{"compound": "Si₃N₄(0001) (β phase, OH: 6.0 nm⁻², NH: 6.0 nm⁻²)", "system": "reacted ZrCp(NMe2)3 (turned into C11H24N3Zr (with H from the slab, on O)), adsorption density 0.67 nm⁻²", "method": "r2SCAN on r2SCAN+rVV10 geometries", "remark": "the surface is metastable, as it has a lower form; other products may be lower", "shift of the vacuum level by the adsorbate (relative to the adsorbate-free surface) [eV]": -0.65}
{"compound": "conversion of adsorbed Pt(CH₂CHCH₂) and adsorbed oxygen into adsorbed Pt(CH₂CCH₂) and adsorbed OH on Pt(111)", "method": "rev-vdW-DF2", "remark": "this method missed its lab check", "activation barrier from the separately adsorbed reactants [eV]": 1.38}